First-principles data

Crystal, Symmetry, Functional, Remark, Excess enthalpy over a mechanical mixture of Cm Si5GeSn4 and Cm Si5CSn4 [meV/atom]
Si10GeCSn8, P1, HSE06, doubtful: it includes the strain energy of another functional's geometry, 12.35